Calculated properties

compound; space group; case; method; remark; result
Gd7Cu16TaO32; P2; -; r2SCAN+U; -; computed E_gap 0.50 eV
InGa4As5; P21; -; r2SCAN+rVV10; -; net magnetic moment μ 0.00 μB per atom
hafnium oxysulfide; Pca21, No. 29; -; a learned potential, on a structure that the potential relaxed and DFT didn't; -; "MLIP-relaxed volume (no DFT relaxation) 15.30 Å^3/atom; MLIP formation energy (MLIP-relaxed structure, no DFT relaxation) -2.535 eV atom⁻¹; MLIP energy above competing phases (MLIP-relaxed structure, no DFT relaxation) 339 meV atom⁻¹"
Ni8Sb11Te5; R3, No. 146; -; DFT (r2SCAN); -; mean atomic volume 20.9 Å^3/atom
Al2VO8P; C2, No. 5; -; DFT (r2SCAN); -; "density ρ 2.26 g/cm³; E_hull (compound itself excluded from the hull) 31 meV atom⁻¹; cohesive energy of the solid 5.99 eV atom⁻¹"
Al18AsN17; Pmc21, No. 26; -; DFT (r2SCAN); -; enthalpy of formation -1.50 eV atom⁻¹
Cr3Al7Te14; P-3, No. 147; -; r2SCAN+rVV10; the magnetic order is undecided; net magnetic moment μ 0.46 μB per atom
Zr5CTe3; Pnma, No. 62; -; DFT (PBEsol); -; enthalpy of formation -0.83 eV atom⁻¹
Al3IrOs; I4mm, No. 107; (001) slab, sites: 2; RPA, on RPBE's structures; -; adsorption energy of CO in the random phase approximation -1.66 eV
LuCs3H6; I4/m, No. 87; -; hybrid DFT (HSE06); -; mean atomic volume 24.1 Å^3/atom
Be4Se3S; P-43m; -; hybrid DFT (HSE06); -; mean atomic volume 16.3 Å^3/atom
Os4ZnAl6Si; P4mm; -; DFT (r2SCAN); -; "G-modulus 153 GPa; E-modulus 369 GPa"